First-principles data

Formula; System; Method; Remark; ¹H isotropic hyperfine coupling constant [MHz]; ¹H hyperfine coupling tensor principal component (smallest in magnitude) [MHz]; Middle eigenvalue of the ¹H hyperfine matrix (ordered by magnitude) [MHz]; ¹H hyperfine coupling tensor principal component (largest in magnitude) [MHz]
underdense amorphous InGaZnO4 of density 4.75 g/cm³; "H atom (neighbours Ga at 1.60 Å (which has 3 O), In at 2.33 Å (4 O); nearest O at 2.74 and 2.78 Å) at an O vacancy holding one H (charge 0; as H on metal; the missing O was bonded to 2 In and 1 Ga; nearest metals Ga at 1.8 Å, In at 2.3 Å, Zn at 2.9 Å, In at 3.0 Å and Ga at 3.1 Å)"; r2SCAN; "not checked against measurements; a learned potential made the glass; this form is never the stable one in HSE06"; 8.4; 6.4; 6.8; 11.9